Computed values

At the DFT (r2SCAN) level, FeSn<sub>4</sub> (space group P4/mmm) (no spin) shows a mass per unit volume of 7.78 g cm⁻³, a cohesion energy of 3.32 eV atom⁻¹ and a DOS at the Fermi level of 0.439 per eV per atom.
At the hybrid DFT (HSE06) level, Sm<sub>2</sub>MgSe<sub>4</sub> (space group Fd-3m) (remark: 4f levels left out) shows a calculated direct band gap of 1.92 eV.
At the DFT (r2SCAN) level, CaFe<sub>2</sub>I<sub>8</sub> (space group P-3m1) shows a site magnetic moment (max.) of 3.67 Bohr magnetons, a saturation magnetic polarisation J<sub>s</sub> of 0.00 T and a magnetic energy difference ΔE = E<sub>other</sub> − E<sub>FM</sub> (lowest-energy other order) of -24 meV per magnetic atom.
At the DFT (r2SCAN) level, RhAsSe (space group P2<sub>1</sub>3) shows a bulk modulus B of 143 GPa.
According to r2SCAN+rVV10, L10 titanium aluminide(001) has a surface energy σ of 2.52 J m-2.
According to hybrid DFT (HSE06), Li<sub>3</sub>Bi<sub>5</sub>(PO<sub>4</sub>)<sub>6</sub> (space group R3) has a calculated direct band gap of 5.34 eV, a calculated E<sub>gap</sub> with SO coupling of 4.34 eV, a mass per unit volume of 5.25 g cm⁻³ and an E<sub>compound</sub> − E<sub>competing</sub> phases of 69 meV/atom.
According to DFT (r2SCAN), TaIr<sub>2</sub>Zn(112) (space group I4/mmm) has an E<sub>vac</sub> − E<sub>F</sub> of 4.78 eV.
At the DFT (r2SCAN) level, Ti2VC3 (space group P-3m1) shows a shear modulus μ of 211 GPa and an elastic modulus (E) of 507 GPa.
According to HSE06, as a correction to r2SCAN+rVV10, the (110) surface of thortveitite-type Cd2As2O7 (space group C2/m) (remark: about 0.5 eV more on a face of like energy) has an IP (HSE06) of 7.98 eV and a HSE06 electron affinity of 4.28 eV.
At the r2SCAN+rVV10 level, ScCoC<sub>2</sub> (space group P4/nmm) shows a calculated E<sub>g</sub> of 0.00 eV.
At the r2SCAN+rVV10 level, palladium selenite (space group C2/m) shows a mass per unit volume of 5.34 g cm⁻³, an E<sub>compound</sub> − E<sub>competing</sub> phases of 7 meV/atom and a cohesion energy of 3.84 eV atom⁻¹.
At the r2SCAN+rVV10 level, NbSeOF<sub>7</sub>(010) (space group Pnma) shows a surface energy σ of 0.17 J m-2.
At the r2SCAN+rVV10 level, the (001) surface of Sc4GeTe4 (space group C2/m) shows an E<sub>vac</sub> − E<sub>F</sub> of 4.93 eV.
At the DFT (r2SCAN) level, YbAl3(BO3)4 (space group R32) (remark: the magnetic order is undecided) shows a net magnetization of 0.05 μB per atom.
According to DFT (r2SCAN), a dilute W dopant in Ti<sub>6</sub>GaC (space group R-3) has an enthalpy of solution of W of 0.50 eV, a dissolution energy of tungsten at saturation of 0.61 eV and a W impurity relaxation volume Ω<sub>rel</sub> of 1.8 Å3.
According to DD-r2SCANH with spin-orbit coupling, KAsSe2 (space group Cc) has an energy by which the lowest direct gap exceeds the band gap with the DD-r2SCANH functional of 0.13 eV.
At the r2SCAN+rVV10 level, barium orthovanadate(10-11) (space group R-3m) shows a surface energy σ of 0.82 J m-2.
At the hybrid DFT (HSE06) level, ordered Ga<sub>0.5</sub>Al<sub>0.5</sub>N (space group Pna2<sub>1</sub>) shows a calculated E<sub>g</sub> of 4.40 eV.
According to DFT (r2SCAN), GeSi7O16 (space group Immm) has a volume of 8.0 Å3/atom.
At the r2SCAN+U level, Ba<sub>2</sub>YCoO<sub>5</sub> (space group P2<sub>1</sub>/c) shows a mass per unit volume of 5.59 g cm⁻³ and an E<sub>compound</sub> − E<sub>competing</sub> phases of 2 meV/atom.
At the DFT (r2SCAN) level, Pt2Mo-type MoNi2 (space group Immm) shows a calculated E<sub>g</sub> of 0.00 eV.
At the r2SCAN+rVV10 level, Hg<sub>2</sub>CdSeS<sub>2</sub>(110) (space group Cmc2<sub>1</sub>) shows a surface energy σ of 0.34 J m-2.
According to DFT (r2SCAN), the (110) surface of VW3 (space group Fm-3m) has an E<sub>vac</sub> − E<sub>F</sub> of 4.80 eV.
At the DFT (r2SCAN) level, TaReSi (space group Ima2) shows a volume of 14.9 Å3/atom.